Computed values

[r2SCAN] Al substituting for Ir at the metastable form of the coincidence interface of IrAl(110) with O-terminated α-quartz SiO2(0001), antisite coverage of 1 per 1.27 nm², lattice matching 10:6 (surface cells), θ = 0°, ε(SiO2) = 1.4%, -0.6% (remark: not checked against measurements; an idealized interface, with no sites tried inside the SiO2; the partner has distorted; the clean interface may be only metastable; the host has moments that may be an artifact; the conductor would break within itself first; the fracture surfaces are metastable; the bare oxygen-rich face may have a lower form): E_seg^FS, antisite from bulk IrAl to the IrAl fracture surface (negative = binding) = -4.66 eV
[PBE0-D3(BJ)//ωB97X-D3(BJ)] formation of NiH(tmeda)Cl and Al(CH3)2Cl from Ni(tmeda)Cl2 and AlH(CH3)2 by gas-phase ligand exchange, tmeda: tetramethylethylenediamine (remark: not checked against measurements; a ground state's spin is unsure): enthalpy of reaction at 298 K = -2.9 kJ/mol